Calculated properties

Within r²SCAN, Pd3Cu (Pm-3m, no. 221) is found to have a vibrational free energy F_vib at T = 50 K of 27 meV per atom, a vibrational free energy F_vib at T = 100 K of 23 meV per atom, a vibrational free energy F_vib at T = 200 K of 3 meV per atom, a vibrational free energy F_vib at T = 298 K of -28 meV per atom, a vibrational free energy F_vib at T = 600 K of -168 meV per atom and a vibrational free energy F_vib at T = 1000 K of -413 meV per atom.